First-principles data

Q: What does HSE06 give for CsCuCl2F (Fmmm, #69)?
A: The calculated minimum direct band gap is 2.63 eV.